Computed values

compound	space group	theory	result
orthorhombic Er2UO6	Immm, no. 71	r2SCAN	density-of-states mass of conduction electrons 9.7 m0; effective density of states at the conduction band edge at 300 K 7.6e+20 cm^-3; splitting between the lowest and second-lowest conduction bands 0.38 eV; effective mass of holes 1.4 m0; density-of-states mass md* for holes 2.3 m0; valence-band effective DOS at 300 K 8.8e+19 cm^-3
triclinic Mn2(CO3)3	P-1, no. 2	r2SCAN+U	density-of-states mass of conduction electrons 4.2 m0; effective density of states at the conduction band edge at 300 K 2.1e+20 cm^-3; energy of the next same-spin conduction band above the lowest conduction band 0.11 eV; effective mass of holes 6.0 m0; density-of-states mass md* for holes 6.2 m0; valence-band effective DOS at 300 K 3.9e+20 cm^-3
cubic SmNiSb	F-43m, no. 216	r2SCAN	density-of-states mass of conduction electrons 2.9 m0; effective density of states at the conduction band edge at 300 K 1.2e+20 cm^-3; splitting between the lowest and second-lowest conduction bands 2.26 eV; effective mass of holes 0.35 m0; density-of-states mass md* for holes 1.1 m0; valence-band effective DOS at 300 K 2.8e+19 cm^-3
rhombohedral AgGaO2	R3m, no. 160	r2SCAN	density-of-states mass of conduction electrons 0.25 m0; effective density of states at the conduction band edge at 300 K 3.1e+18 cm^-3; effective mass of holes 1.7 m0; density-of-states mass md* for holes 5.6 m0; valence-band effective DOS at 300 K 3.4e+20 cm^-3; energy separation ΔE to the next valence band 0.62 eV
La2I5Cl	Pm	r2SCAN+rVV10	density-of-states mass of conduction electrons 4.3 m0; effective density of states at the conduction band edge at 300 K 2.2e+20 cm^-3; splitting between the lowest and second-lowest conduction bands 0.08 eV; effective mass of holes 1.4 m0; density-of-states mass md* for holes 1.4 m0; valence-band effective DOS at 300 K 4e+19 cm^-3
triclinic C13H16O4	P-1, no. 2	r2SCAN+rVV10	density-of-states mass of conduction electrons 11 m0; effective density of states at the conduction band edge at 300 K 9.8e+20 cm^-3; splitting between the lowest and second-lowest conduction bands 0.00 eV; effective mass of holes 3.3 m0; density-of-states mass md* for holes 5.5 m0; valence-band effective DOS at 300 K 3.2e+20 cm^-3
KHBr	C2/m	r2SCAN+rVV10	density-of-states mass of conduction electrons 1.3 m0; effective density of states at the conduction band edge at 300 K 3.7e+19 cm^-3; splitting between the lowest and second-lowest conduction bands 1.21 eV; effective mass of holes 2.3 m0; density-of-states mass md* for holes 2.8 m0; valence-band effective DOS at 300 K 1.2e+20 cm^-3
orthorhombic Ca2MgP2	Cmc2_1, no. 36	r2SCAN	density-of-states mass of conduction electrons 0.56 m0; effective density of states at the conduction band edge at 300 K 1.1e+19 cm^-3; splitting between the lowest and second-lowest conduction bands 0.94 eV; effective mass of holes 1.0 m0; density-of-states mass md* for holes 1.7 m0; valence-band effective DOS at 300 K 5.8e+19 cm^-3
tetragonal Cs2HgFeBr6	I4/mmm, no. 139	r2SCAN+U+rVV10	density-of-states mass of conduction electrons 0.46 m0; effective density of states at the conduction band edge at 300 K 7.8e+18 cm^-3; energy of the next same-spin conduction band above the lowest conduction band 3.38 eV; energy separation to the opposite-spin conduction band minimum 0.33 eV; effective mass of holes 0.81 m0; density-of-states mass md* for holes 1.8 m0
triclinic C11H17Br2InN4OS	P-1, no. 2	r2SCAN+rVV10	density-of-states mass of conduction electrons 5.9 m0; effective density of states at the conduction band edge at 300 K 3.6e+20 cm^-3; splitting between the lowest and second-lowest conduction bands 0.02 eV; effective mass of holes 3.4 m0; density-of-states mass md* for holes 3.4 m0; valence-band effective DOS at 300 K 1.6e+20 cm^-3
rhombohedral Rb2Mg3HgF12	R-3m, no. 166	r2SCAN	density-of-states mass of conduction electrons 27 m0; effective density of states at the conduction band edge at 300 K 3.5e+21 cm^-3; energy of the next same-spin conduction band above the lowest conduction band 0.00 eV; energy separation to the opposite-spin conduction band minimum 4.73 eV; effective mass of holes 5.2 m0; density-of-states mass md* for holes 9.0 m0
monoclinic NaPbVO4	P2_1/m, no. 11	r2SCAN+rVV10	density-of-states mass of conduction electrons 3.3 m0; effective density of states at the conduction band edge at 300 K 1.5e+20 cm^-3; splitting between the lowest and second-lowest conduction bands 0.08 eV; effective mass of holes 1.9 m0; density-of-states mass md* for holes 3.4 m0; valence-band effective DOS at 300 K 1.5e+20 cm^-3
rhombohedral K6NpO6	R-3, no. 148	r2SCAN	density-of-states mass of conduction electrons 9.9 m0; effective density of states at the conduction band edge at 300 K 7.8e+20 cm^-3; energy of the next same-spin conduction band above the lowest conduction band 0.00 eV; energy separation to the opposite-spin conduction band minimum 0.01 eV; density-of-states mass md* for holes 27 m0; valence-band effective DOS at 300 K 3.6e+21 cm^-3
CdHPO3	R-3	r2SCAN	density-of-states mass of conduction electrons 0.51 m0; effective density of states at the conduction band edge at 300 K 9.1e+18 cm^-3; splitting between the lowest and second-lowest conduction bands 1.80 eV; effective mass of holes 3.3 m0; density-of-states mass md* for holes 7.4 m0; valence-band effective DOS at 300 K 5.1e+20 cm^-3
triclinic Y3(BO3)S3	P-1, no. 2	r2SCAN	density-of-states mass of conduction electrons 1.1 m0; effective density of states at the conduction band edge at 300 K 3e+19 cm^-3; splitting between the lowest and second-lowest conduction bands 0.47 eV; effective mass of holes 1.1 m0; density-of-states mass md* for holes 1.2 m0; valence-band effective DOS at 300 K 3.4e+19 cm^-3
rhombohedral Sr2EuBiO6	R-3, no. 148	r2SCAN	density-of-states mass of conduction electrons 3.3 m0; effective density of states at the conduction band edge at 300 K 1.5e+20 cm^-3; energy of the next same-spin conduction band above the lowest conduction band 1.97 eV; energy separation to the opposite-spin conduction band minimum 1.65 eV; effective mass of holes 3.0 m0; density-of-states mass md* for holes 4.5 m0